formula	space group	case	theory	remark	superconducting temperature by anisotropic Eliashberg theory in r2SCAN, with any correction for spin-orbit coupling [K]
Sc₃C₂O	P-3m1	spin-orbit: if heavy	anisotropic Eliashberg theory in r2SCAN	-	0.0
Mg₆B₂N	P-6m2	spin-orbit: if heavy	anisotropic Eliashberg theory in r2SCAN	-	32.2
Zr7N	R-3	spin-orbit: if heavy	anisotropic Eliashberg theory in r2SCAN	-	6.8
AlB₂ (aluminium diboride)	P6/mmm	spin-orbit: if heavy	anisotropic Eliashberg theory in r2SCAN	-	4.1
CuBe₂	I4/mmm	spin-orbit: if heavy	anisotropic Eliashberg theory in r2SCAN	-	0.0
Y₄CN	Imma	-	anisotropic Eliashberg theory in r2SCAN	-	0.0
InTi₃N₂	P6₃/mmc	spin-orbit: if heavy	anisotropic Eliashberg theory in r2SCAN	-	8.2
La₂Y	I4/mmm	spin-orbit: if heavy	anisotropic Eliashberg theory in r2SCAN	relaxed again to a volume 9% larger than its try's	11.9